Computed values

Formula  Space group  System  Method  Remark  Result
orthorhombic ordered Cd0.4Mg0.6S0.6Se0.4  Imm2, No. 44  -0.8% biaxial strain in the (010) plane  optB88-vdW  -  mh* (harmonic average over directions) 0.500 m₀
cinnabar-type mercury(II) oxide  -  +0.75% biaxial strain in the (10-10) plane  r2SCAN+D3(BJ)  doubtful  mh* (harmonic average over directions) 1.577 m₀
Au3NbS2Se2  Cmm2  -  MN12-L  -  mh* (harmonic average over directions) 0.419 m₀
orthorhombic AgCd2AlS4  Ama2, No. 40  -  mTASK  -  mh* (harmonic average over directions) 0.846 m₀
Sc4In3N7  I4/mmm  at 12 GPa  mBEEF  -  mh* (harmonic average over directions) 0.490 m₀; median of the energy distribution of optical transitions 5.901 eV
hexagonal scandium aluminate (ScAlO3)  P63/mmc, No. 194  -  DFT-PBEsol  -  mh* (harmonic average over directions) 0.830 m₀
hexagonal ordered Cs2NaSb0.5P0.5  P-6m2, No. 187  -  N12  doubtful  mh* (harmonic average over directions) 0.671 m₀
arsenopyrite-type iridium pernitride  -  -2.25% biaxial strain in the (100) plane  DFT-r2SCAN  doubtful  mh* (harmonic average over directions) 0.419 m₀
rhombohedral LaAlO3  R-3c  +2.4% shear strain between [1-100] and [11-20]  DFT-HSE06  doubtful  mh* (harmonic average over directions) 1.444 m₀
hexagonal ordered In0.25Al0.75Te  P63mc, No. 186  -  TASK  -  mh* (harmonic average over directions) 0.427 m₀; median of the energy distribution of optical transitions 5.466 eV
LaBr3  R-3  -  r2SCAN+D3(BJ)  -  mh* (harmonic average over directions) 1.391 m₀; Voigt–Reuss–Hill shear modulus 2.88 GPa; E_Hill 7.76 GPa; second-order elastic constant C11 16.15 GPa; second-order elastic constant C12 12.71 GPa
triclinic C30H20  P-1, No. 2  at 2 GPa  HSE06+D3  doubtful  mh* (harmonic average over directions) 5.808 m₀
NaHS  Aem2  on the lattice of AgHS  HLE17  -  mh* (harmonic average over directions) 1.605 m₀
rhombohedral CoRh3As4S4  R3, No. 146  -  DFT-PBEsol  -  mh* (harmonic average over directions) 0.442 m₀
rhombohedral LiNCO  R3m, No. 160  -  OFR2  doubtful  mh* (harmonic average over directions) 1.990 m₀
triclinic C22H12N2O2S  P-1, No. 2  at 1 GPa  r2SCAN+D3(BJ)  doubtful  mh* (harmonic average over directions) 5.455 m₀
CsMg3ZnPAs2  Pmm2  -1.5% biaxial strain in the (010) plane  DFT-PBEsol  -  mh* (harmonic average over directions) 0.368 m₀; median of the energy distribution of optical transitions 3.824 eV; E(ε) − E(0) 2.843 meV per atom; ⟨σ∥⟩ (tension positive) -1.215 GPa
triclinic C9Fe3O9Te2  P-1, No. 2  at 1.5 GPa  r2SCAN+rVV10  doubtful  mh* (harmonic average over directions) 5.059 m₀
orthorhombic SnH3BrClF  Pnma, No. 62  -  TASK  -  mh* (harmonic average over directions) 3.401 m₀
monoclinic indium(III) oxide (In2O3)  C2/m, No. 12  at 5 GPa  PBEsol+D3(BJ)  -  mh* (harmonic average over directions) 1.193 m₀
triclinic AsF4  P1, No. 1  -  r2SCAN+D3(BJ)  -  mh* (harmonic average over directions) 4.098 m₀
trigonal NaLiZnO2  P3m1, No. 156  -  DFT (LDA)  -  mh* (harmonic average over directions) 0.970 m₀
monoclinic Ga2AlB2As5  Cm, No. 8  +0.5% biaxial strain in the (010) plane  DFT-PBEsol  doubtful: the gap is so narrow that the bands may be inverted  mh* (harmonic average over directions) 0.321 m₀
tetragonal barium chromate (BaCrO4)  I41/a, No. 88  -1.5% uniaxial strain along [100], other dimensions held  DFT-r2SCAN  doubtful  mh* (harmonic average over directions) 2.284 m₀